First-principles data

We ran PET-OMat-S (machine-learned potential) on monoclinic Nb5Hf (C2/m) (-0.5% strain applied along the [100] axis) (remark: without LO-TO splitting) and found that its highest optical phonon frequency at Γ is 189 cm^-1.
When tetragonal Fr2CdH4 (I4/mmm) is calculated with PBEsol, the volume is 20 Å³/atom.
We ran PBEsol on hexagonal MoAlB4 (P6/mmm) and found that its elastic tensor component C33 is 435.3 GPa, its elastic tensor component C44 is 78.37 GPa, its intraband plasma frequency ω_p (isotropic average) is 5.834 eV, its basal-plane Drude plasma energy ħω_p is 5.727 eV, its c-axis unscreened plasma energy is 6.042 eV and its orientation-averaged ρλ product is 8.542 10⁻¹⁶ Ω m².
When trigonal Cd3Hg3S4Se2 (P3m1) is calculated with N12-SX, the volume is 27 Å³/atom.
When cubic BaSrAuSb (F-43m) is calculated with PET-MAD-S 1.6 (machine-learned potential) (remark: without LO-TO splitting), the highest optical phonon frequency at Γ is 108 cm^-1.
We ran LDA on hexagonal Ni2GaSb (P-6m2) and found that its formation energy per atom is -0.3 eV atom⁻¹.
When HgZn7Se8 (P3m1) is calculated with PET-MAD-S 1.6 (machine-learned potential), the elastic tensor component C44 is 23.16 GPa, the Poisson's ratio (Hill) is 0.302, the longitudinal wave speed c_L in a polycrystal is 4.055 km/s, the S-wave velocity of the polycrystalline material is 2.160 km/s and the θ_D^el is 250.7 K.
When rhombohedral Ga4BAs4Sb (R3m) is calculated with SevenNet-0 (machine-learned potential), the formation energy per atom is -0.1 eV atom⁻¹.
We ran PBEsol on orthorhombic OsAsSb (Pmn2_1) and found that its bulk elastic modulus is 163 GPa.
When tetragonal ordered FrNaTe0.75Se0.25 (I4mm) (+1% strain applied along the [110] axis) is calculated with PBEsol (remark: without LO-TO splitting), the highest optical phonon frequency at Γ is 183 cm^-1.
We ran PET-OMAD-S (machine-learned potential) on In4AlN5 (R3m) and found that its elastic tensor component C44 is 46.32 GPa, its Poisson's ratio (Hill) is 0.327, its Vickers hardness predicted by an empirical model is 8.315 GPa, its longitudinal wave speed c_L in a polycrystal is 5.792 km/s, its S-wave velocity of the polycrystalline material is 2.939 km/s and its θ_D^el is 402.3 K.
We ran SevenNet-l3i5 (machine-learned potential) on rhombohedral LuAuF6 (R-3) (remark: doubtful: it relaxed to a cell whose proportions differ from the given one's by over 8%) and found that its formation energy per atom is -2.5 eV atom⁻¹.